At the r2SCAN+rVV10 level, the reaction W-O + HCl → W-Cl + H-O of one molecule with one W-O bond in amorphous WO3 (at one 1.7 Å bond picked for a low transition state, with the attacked W bonded to 5 O, and the leaving O to 1 W) (remark: a learned potential made the glass; other bonds change too; its cells are open ones, with large voids; rough, as the saddle's unstable mode wasn't resolved; the attacked bond doesn't fully break) shows a zero-point energy (ZPE) contribution to the transition state energy, referenced to the isolated molecule and the empty glass of 0.02 eV.
According to r2SCAN+rVV10, the reaction Mg-O + NH3 → Mg-NH2 + H-O of one molecule with one Mg-O bond in MgSiO<sub>3</sub> (amorphous) (at one 1.96 Å bond picked as typical, with the attacked Mg bonded to 4 O, and the leaving O to 1 Si and 3 Mg at angles of 90°, 95° and 156° to the bond) (remark: a learned potential made the glass; other bonds change too; the attacked bond doesn't fully break) has a zero-point energy (ZPE) contribution to the transition state energy, referenced to the isolated molecule and the empty glass of 0.07 eV and a zero-point energy correction to the reaction energy (relative to the free gas and the empty glass) of 0.07 eV.
According to r2SCAN+rVV10, the reaction Ge-S + H2S → Ge-SH + H-S of one molecule with one Ge-S bond in GeS<sub>2</sub> (amorphous) (at one 2.14 Å bond picked for a low transition state, with the attacked Ge bonded to 3 S, and the leaving S to 2 Ge at an angle of 100° to the bond) (remark: a learned potential made the glass; the attacked bond doesn't fully break) has a zero-point energy (ZPE) contribution to the transition state energy, referenced to the isolated molecule and the empty glass of 0.00 eV and a zero-point energy correction to the reaction energy (relative to the free gas and the empty glass) of 0.06 eV.
At the r2SCAN+rVV10 level, the reaction Si-O + HCl → Si-Cl + H-O of one molecule with one Si-O bond in Al<sub>2</sub>SiO<sub>5</sub> (amorphous) (at one 1.57 Å bond picked for a low transition state, with the attacked Si bonded to 4 O, and the leaving O to 1 Si and 1 Al at an angle of 134° to the bond) (remark: a learned potential made the glass; the attacked bond doesn't fully break; includes a lasting rearrangement of the glass) shows a zero-point energy (ZPE) contribution to the transition state energy, referenced to the isolated molecule and the empty glass of 0.11 eV.
According to r2SCAN+rVV10, the reaction Al-O + H2 → Al-H + H-O of one molecule with one Al-O bond in Zr<sub>2</sub>Al<sub>2</sub>O<sub>7</sub> (amorphous) (at one 1.86 Å bond picked for a low transition state, with the attacked Al bonded to 5 O, and the leaving O to 2 Al and 2 Zr at angles of 90°, 132° and 140° to the bond) (remark: a learned potential made the glass; rough, as the saddle's unstable mode wasn't resolved) has a zero-point energy (ZPE) contribution to the transition state energy, referenced to the isolated molecule and the empty glass of 0.20 eV.
At the r2SCAN+rVV10 level, the reaction O-Ni(dmamp)* + H2O → O-Ni(OH)* + Hdmamp (co-reactant's ligand exchange; following O-H* + Ni(dmamp)2 → O-Ni(dmamp)* + Hdmamp; the grafted Ni is bonded to one O and one OH of the surface; dmamp = 1-dimethylamino-2-methyl-2-propoxo) on OH-terminated α-cristobalite SiO<sub>2</sub>(101), 4.9 single SiOH/nm² (1.63 nm² cell) (remark: its electronic state is in doubt; the reference surface isn't in its lowest form; the reference surface relaxed to a lower form) shows a ZPE(TS) − ZPE(separated reactants) of 0.02 eV, a zero-point correction to E<sub>ads</sub> before reaction of 0.14 eV and a ZPE(separated products) − ZPE(separated reactants) of 0.09 eV.
According to r2SCAN+rVV10, the reaction O-H* + WF6 → O-WF5* + HF (first ligand exchange) on hydroxylated beta-Ga<sub>2</sub>O<sub>3</sub> (010) surface with 5.8 terminal and 5.8 bridging OH groups per square nanometre (1.37 nm² cell) has a ZPE(TS) − ZPE(separated reactants) of -0.06 eV and a ZPE(separated products) − ZPE(separated reactants) of -0.07 eV.
According to r2SCAN+rVV10, the reaction Sb(CH3)3(g) → Sb(CH3)2* + CH3* (dissociative adsorption) at the two atoms of one dimer (bare As and bare As) on clean InAs(001)-β2(2×4) (the dimer is a top one, 2.96 nm² cell) (remark: the saddle covers only part of the step) has a ZPE(TS) − ZPE(separated reactants) of -0.01 eV.